Simulation summary

DFT (PBEsol) predicts that Pt₂NiRu₅ (space group No. 139) has a heat of formation of 0.12 eV atom⁻¹. hybrid DFT (HSE06) predicts that LaPbSOCl (space group No. 6) has a heat of formation of -2.01 eV atom⁻¹. r2SCAN+D3(BJ)-ATM predicts that Cd5HgSe2Te4 (space group C2) has a heat of formation of -0.52 eV atom⁻¹. DFT (LDA) gives NiLi₇ (space group No. 225) a heat of formation of 0.09 eV atom⁻¹. DFT (PBEsol) predicts that BaAl₂S₄ (barium aluminum sulfide) (space group No. 97) has a heat of formation of -1.51 eV atom⁻¹. SCAN predicts that Mo2IrNi (space group I4/mmm) (remark: doubtful: it includes the strain energy of another functional's geometry) has a heat of formation of -0.16 eV atom⁻¹. DFT (PBEsol) predicts that MgZn3S2Se2 (space group C2) has a heat of formation of -0.88 eV atom⁻¹. DFT (r2SCAN) predicts that Mo2Rh (space group Fd-3m) has a heat of formation of 0.23 eV atom⁻¹. WC predicts that Ti₂CuZn (space group No. 139) (remark: doubtful: it includes the strain energy of another functional's geometry) has a heat of formation of -0.13 eV atom⁻¹. rVV10 gives ZrVS₃Se (space group No. 156) a heat of formation of -1.21 eV atom⁻¹. DFT (PBEsol) gives NaLi2AgI4 (space group I-42m) a heat of formation of -1.10 eV atom⁻¹. hybrid DFT (HSE06) gives TlNaAg₂Se₂ (space group No. 164) a heat of formation of -0.51 eV atom⁻¹. rev-vdW-DF2 predicts that SiSb₂Te₄ (space group No. 166) has a heat of formation of -0.04 eV atom⁻¹. DFT (r2SCAN) predicts that CaZn₂P (space group No. 8) (remark: doubtful) has a heat of formation of -0.48 eV atom⁻¹. BEEF-vdW gives Y2ScPt6Pd3 (space group C2/m) a heat of formation of -0.96 eV atom⁻¹. r2SCAN+rVV10+SOC predicts that W4Se5Te3 (space group P3m1) has a heat of formation of -0.36 eV atom⁻¹. DFT (PBEsol) gives Lu₆CoRhNi₄ (space group No. 139) a heat of formation of -0.47 eV atom⁻¹. DFT (PBEsol) predicts that ordered InAs₀.₄Sb₀.₆ (space group No. 119) has a heat of formation of -0.10 eV atom⁻¹. DFT (r2SCAN) gives Mn₆MoW₂ (space group No. 69) (remark: doubtful) a heat of formation of 0.17 eV atom⁻¹. TM predicts that TiVInC (space group No. 186) has a heat of formation of -0.61 eV atom⁻¹. r2SCAN-L gives Mg₂CdTeO₆ (space group No. 146) a heat of formation of -1.93 eV atom⁻¹. DFT (r2SCAN) predicts that Ca₂Rh₂Hg (space group No. 71) has a heat of formation of -0.46 eV atom⁻¹. optB88-vdW gives VAu5 (space group P2/m) (remark: doubtful: it includes the strain energy of another functional's geometry) a heat of formation of 0.02 eV atom⁻¹. optPBE-vdW gives MoTlOCl₄ (space group No. 5) a heat of formation of -1.41 eV atom⁻¹. r2SCAN+rVV10 gives BeAg₂TiSe₄ (space group No. 82) a heat of formation of -0.68 eV atom⁻¹. DFT (LDA) gives Mg₂HfIn (space group No. 123) a heat of formation of -0.14 eV atom⁻¹. DFT (LDA) predicts that MoNi₃ (space group No. 223) (remark: doubtful: it includes the strain energy of another functional's geometry) has a heat of formation of -0.06 eV atom⁻¹. hybrid DFT (HSE06) gives Na₂Se₅ (space group No. 12) a heat of formation of -0.50 eV atom⁻¹. DFT (LDA) predicts that NiZrF₆ (space group No. 148) (remark: doubtful: it includes the strain energy of another functional's geometry) has a heat of formation of -3.11 eV atom⁻¹. DFT (r2SCAN) predicts that Sc3Pd2Ni (space group P4/mmm) has a heat of formation of -0.78 eV atom⁻¹. DFT (PBEsol) gives Na₂CdGeSe₄ (space group No. 121) a heat of formation of -0.69 eV atom⁻¹. r2SCAN+D3(BJ) gives ordered Sb₂Te₀.₇₅S₂.₂₅ (space group No. 6) a heat of formation of -0.29 eV atom⁻¹.